Simulation summary

| Formula | System | Theory | Remark | Density of states within about 0.2 eV of the Fermi energy [states/eV per atom] |
|---|---|---|---|---|
| B2 RuSi | -1.5% [001] uniaxial strain | r²SCAN | doubtful | 0.115 |